Simulation summary

We ran RPBE on W impurity at the Σ7 (321)[-111] symmetric tilt grain boundary of face-centered cubic Ir (one impurity atom per 0.83 nm²) (remark: only its sign in r2SCAN was checked against measurements) and found that its change in Griffith work of interfacial separation per solute atom (Rice-Wang, negative if embrittling), solute at the energetically preferred site on either fracture surface is -0.25 eV.
When Mn substituting for Al at the coincidence interface of Al3Sc(111) with Si-terminated 3C-SiC(111) (one solute atom per 1.16 nm², with SiC strained 4.1% and 4.1% to fit a 4:13 surface-cell match at 13.9° rotation) is calculated with RPBE (remark: the same calculation in r2SCAN missed its lab check; an idealized interface, with no sites tried inside the SiC; the conductor would break within itself first; includes a transfer of charge that parted faces wouldn't have), the Δ(2γ_int) per solute atom in the Rice-Wang model, solute on the SiC fracture surface (negative = embrittling) is 0.86 eV.
When Cu segregant at the N-terminated Mo(110)/WC-type TaN(0001) coincidence interface (one solute atom per 1.05 nm², with TaN strained 1.4% and -0.7% to fit a 15:14 surface-cell match at 0.4° rotation) is calculated with RPBE (remark: the same calculation in r2SCAN missed its lab check; an idealized interface, with no sites tried inside the TaN; the fracture surfaces are metastable), the free-surface minus interface segregation energy per solute atom (Rice-Wang, negative = embrittling), with the solute on the Mo fracture surface is -1.02 eV.
When Ru substituting for Sc at the Al3Sc(111)/Ti-terminated TiN(111) coincidence interface (one solute atom per 0.87 nm², with TiN strained -3.4% and -3.4% to fit a 1:4 surface-cell match at 0° rotation) is calculated with GGA-PBEsol (remark: the same calculation in r2SCAN missed its lab check; an idealized interface, with no sites tried inside the TiN; the conductor would break within itself first), the Δ(2γ_int) per solute atom in the Rice-Wang model, solute on the TiN fracture surface (negative = embrittling) is 2.71 eV.
We ran r²SCAN on Ti at the coincidence interface of Mo(110) with Ti(0001) (one solute atom per 1.05 nm², matched at 15:14 surface cells, rotated by 0.4°, Ti strained by 1.4% and -0.6%) (remark: this method missed its lab check; an idealized interface, with no sites tried inside the Ti; the partner has distorted; a lower, rearranged form isn't counted; the host has moments that may be an artifact) and found that its free-surface minus interface segregation energy per solute atom (Rice-Wang, negative = embrittling), with the solute on the Ti fracture surface is 1.36 eV and its change in ideal work of separation per area, solute remaining on the Ti surface is 0.21 J/m2.
When Al substituting for Mo at the coincidence interface of tetragonal MoSi2(110) with TiN(001) (one solute atom per 1.06 nm², matched at 6:12 surface cells, rotated by 1.7°, TiN strained by 2.7% and -3.8%) is calculated with RPBE (remark: the same calculation in r2SCAN missed its lab check; an idealized interface, with no sites tried inside the TiN; a lower, rearranged form isn't counted), the Δ(2γ_int) per solute atom in the Rice-Wang model, solute on the MoSi2 fracture surface (negative = embrittling) is -0.86 eV.
When Ti segregant at the N-terminated Ir(111)/WC-type TaN(0001) coincidence interface (one solute atom per 1.02 nm², with TaN strained 2.7% and 2.7% to fit a 16:13 surface-cell match at 13.9° rotation) is calculated with RPBE (remark: the same calculation in r2SCAN missed its lab check; an idealized interface, with no sites tried inside the TaN; the fracture surfaces are metastable), the free-surface minus interface segregation energy per solute atom (Rice-Wang, negative = embrittling), with the solute on the Ir fracture surface is 0.06 eV.
When Zn at the coherent interface of Cu(111) with two sheets of h-BN (one solute atom per 0.66 nm², matched at 1:1 surface cells, rotated by 0°, BN strained by 0.7% and 0.7%) is calculated with RPBE+D4 (remark: the same calculation in r2SCAN missed its lab check; an idealized interface, with no sites tried inside the BN; includes a transfer of charge that parted faces wouldn't have), the Δ(2γ_int) per solute atom in the Rice-Wang model, solute on the BN fracture surface (negative = embrittling) is 1.50 eV.
We ran GGA-PBEsol on Ta at the Σ9 (114)[1-10] symmetric tilt grain boundary in fcc Cu (one solute atom per 1.08 nm²) (remark: only its sign in r2SCAN was checked against measurements) and found that its change in Griffith work of interfacial separation per solute atom (Rice-Wang, negative if embrittling), solute at the energetically preferred site on either fracture surface is 0.40 eV.
We ran r²SCAN on Al-site P at the commensurate Al3Sc(111)/TaN(0001) heterointerface, with TaN in the WC structure type and N-terminated (one solute atom per 0.87 nm², with TaN strained -1.6% and -1.6% to fit a 1:4 surface-cell match at 0° rotation) (remark: this method missed its lab check; an idealized interface, with no sites tried inside the TaN; the conductor would break within itself first; the fracture surfaces are metastable) and found that its Δ(2γ_int) per solute atom in the Rice-Wang model, solute on the Al3Sc fracture surface (negative = embrittling) is -1.01 eV and its change in ideal work of separation per unit area on solute segregation, solute remaining on the Al3Sc surface is -0.19 J/m2.
We ran r²SCAN on C incorporated on the Si sublattice at the NiSi2/3C-SiC coincidence interface (both crystals (111)-oriented and Si-terminated) (one solute atom per 1.13 nm², with SiC strained 2.9% and 2.9% to fit a 9:13 surface-cell match at 13.9° rotation) (remark: this method missed its lab check; an idealized interface, with no sites tried inside the SiC; the conductor would break within itself first) and found that its Δ(2γ_int) per solute atom in the Rice-Wang model, solute on the NiSi2 fracture surface (negative = embrittling) is 1.46 eV and its change in ideal work of separation per unit area on solute segregation, solute remaining on the NiSi2 surface is 0.21 J/m2.
When Ag at the coincidence interface of Ru(0001) with bcc Ta(110) (1 solute per 0.76 nm², 6:5 surface unit cell match, twist angle 19.5°, Ta strain 0.2% and -1.8%) is calculated with RPBE (remark: the same calculation in r2SCAN missed its lab check; an idealized interface, with no sites tried inside the Ta; the conductor would break within itself first), the free-surface minus interface segregation energy per solute atom (Rice-Wang, negative = embrittling), with the solute on the Ta fracture surface is -1.96 eV.
We ran GGA-PBEsol on Ru in place of Al at the Σ = 3 (112) symmetric tilt grain boundary (tilt axis [1-10]) in L1_2 Al3Sc (one impurity atom per 1.64 nm²) (remark: not checked against measurements; the cut leaves faces that lie above the crystal's plain ones) and found that its change in Griffith work of interfacial separation per solute atom (Rice-Wang, negative if embrittling), solute at the energetically preferred site on either fracture surface is -0.09 eV.
We ran GGA-PBEsol on B at the coincidence-site-lattice (CSL) interface of Cu(111) and trigonal Ta2N(0001) with Ta termination (one solute atom per 0.72 nm², with Ta2N strained -1.2% and -1.2% to fit a 13:9 surface-cell match at 13.9° rotation) (remark: the same calculation in r2SCAN missed its lab check; an idealized interface, with no sites tried inside the Ta2N; the conductor would break within itself first) and found that its free-surface minus interface segregation energy per solute atom (Rice-Wang, negative = embrittling), with the solute on the Cu fracture surface is 1.17 eV.
We ran RPBE on Ni-site Mn at the NiSi2(111)–TiN(111) coincidence interface with Si and Ti terminations, respectively (one solute atom per 0.88 nm², with TiN strained -2.8% and -2.8% to fit a 7:12 surface-cell match at 10.9° rotation) (remark: the same calculation in r2SCAN missed its lab check; an idealized interface, with no sites tried inside the TiN; the conductor would break within itself first) and found that its Δ(2γ_int) per solute atom in the Rice-Wang model, solute on the NiSi2 fracture surface (negative = embrittling) is 0.08 eV.
When Ni at the Σ5 (001) twist GB in bcc Mo (one impurity atom per 0.99 nm²) is calculated with r²SCAN (remark: only its sign was checked against measurements), the change in Griffith work of interfacial separation per solute atom (Rice-Wang, negative if embrittling), solute at the energetically preferred site on either fracture surface is -0.34 eV and the work of separation with solute minus that without, per area (solute at the most stable site of either fracture surface) is -0.05 J/m2.
We ran GGA-PBEsol on In at the Σ5 (001) twist grain boundary in fcc Rh (one impurity atom per 0.72 nm²) (remark: only its sign in r2SCAN was checked against measurements) and found that its change in Griffith work of interfacial separation per solute atom (Rice-Wang, negative if embrittling), solute at the energetically preferred site on either fracture surface is -0.86 eV.
We ran r²SCAN on molybdenum substituted for nickel at the Σ11 (113)[1-10] symmetrical tilt grain boundary in fluorite-structured NiSi2 (one impurity atom per 0.72 nm²) (remark: not checked against measurements; the cut leaves faces that lie above the crystal's plain ones) and found that its change in Griffith work of interfacial separation per solute atom (Rice-Wang, negative if embrittling), solute at the energetically preferred site on either fracture surface is 0.61 eV, its work of separation with solute minus that without, per area (solute at the most stable site of either fracture surface) is 0.14 J/m2 and its E(solute at its most stable site on either fracture surface) − E(solute substituted in bulk NiSi2) is -0.09 eV.
When O in an interstitial site of the (114) symmetric tilt grain boundary about [1-10] in C11b MoSi2 (one impurity atom per 0.81 nm²) is calculated with GGA-PBEsol (remark: not checked against measurements; the fracture surfaces are metastable), the change in Griffith work of interfacial separation per solute atom (Rice-Wang, negative if embrittling), solute at the energetically preferred site on either fracture surface is -2.14 eV.